[HSE06+D3] MgAl2Te4 [I4/m, No. 87]: atomic volume = 29.4 Å³ per atom
[r2SCAN] TiTa3 [C2/m, No. 12]: formation energy from the elements = 0.04 eV/atom
[r²SCAN+U] CrThAsO6 [P-31c, No. 163], temperature: 300 (remark: without scattering by spins): lattice thermal conductivity along the most conductive direction at 300 K (BTE, r2SCAN+U) = 10.35 W m-1 K-1, average lattice thermal conductivity of the isotopically pure crystal at 300 K (BTE, r2SCAN+U) = 10.06 W m-1 K-1, lattice thermal conductivity along the a axis at 300 K from the Boltzmann transport equation with r2SCAN+U = 10.35 W m-1 K-1, b-axis lattice thermal conductivity κl at T = 300 K from Boltzmann transport theory at the r²SCAN+U level = 10.35 W m-1 K-1, c-axis lattice thermal conductivity at 300 K from the Boltzmann transport equation with r2SCAN+U = 9.39 W m-1 K-1
[Boltzmann equation in r²SCAN+U] CsCu3O2 [P-3m1, No. 164], temperature: 300: directionally averaged κL at 300 K (BTE, r2SCAN+U) = 1.23 W m-1 K-1, lattice thermal conductivity along the least conductive direction at 300 K (BTE, r2SCAN+U) = 0.49 W m-1 K-1, κ_lat anisotropy ratio (max/min) at 300 K from BTE calculations using r2SCAN with a Hubbard U correction = 3.29, mean relative phonon linewidth at 300 K (BTE, r2SCAN+U) = 4.03 %, proportion of κ_lat due to intermode phonon tunnelling at 300 K (Boltzmann transport, r²SCAN+U) = 12.82 %
[r2SCAN] HoPd2B2C [I4/mmm, No. 139]: atomic volume = 12.6 Å³ per atom
[r2SCAN] Zr2RuRh5B [I4mm, No. 107]: formation energy from the elements = -0.81 eV/atom
[r2SCAN] Pd2Zn [I4/mmm, No. 139], spin-orbit: if heavy: r2SCAN electron-phonon resistivity at 300 K in the lowest-resistivity direction, including any SOC correction = 2.56 μΩ·cm, resistivity anisotropy ρ_max/ρ_min (r2SCAN, with any spin-orbit correction) = 1.22, phonon-limited resistivity at 77 K from the Ziman formula (r2SCAN, including any spin-orbit correction) = 0.47 μΩ·cm, d ln ρe-ph/dT at T = 300 K (r2SCAN, SOC-corrected where applicable) = 0.355 % per K, Drude momentum relaxation time of electrons at 300 K in r2SCAN, with any spin-orbit coupling correction included = 38.8 fs, plasma frequency ωp (r²SCAN, with any spin-orbit correction) = 6.80 eV
[HSE06] Ba3Ti3O6(BO3)2 [P-62m]: net magnetic moment μ = 0.00 μB/atom
[r2SCAN] Ba3Sc2IrO9 [P-3m1, No. 164] (remark: the magnetic order is undecided): maximum local magnetic moment = 1.07 Bohr magnetons, magnetic polarization J = 0.00 T
[r2SCAN] Lu2IBr5 [P4322]: atomic volume = 48.3 Å³ per atom
[r2SCAN] Hf2Al5Si(112) surface [P-4m2, No. 115]: surface energy per unit area = 1.58 J/m^2
[r²SCAN+U] Rb3CuO3 [P2_1/c, No. 14]: shear modulus μ = 13 GPa, Young's modulus of elasticity = 34 GPa
[r2SCAN] Be6Al6C3Se5S4 [P-4m2, No. 115]: K0 = 101 GPa
[GW (G0W0 from r²SCAN)] Mg9Be6O4N7F [P1]: calculated band gap Eg = 6.00 eV
[r²SCAN+rVV10] BaBi [P-62m, No. 189]: atomic volume = 44.9 Å³ per atom
[r²SCAN, intrinsic part, bands filled at 300 K] PaPo2Te3 [Cmcm, No. 63]: spin Hall conductivity (r2SCAN) = 205 ħ/e S/cm, unconventional spin Hall conductivity (r²SCAN, spin polarisation along the spin flow) = 171 ħ/e S/cm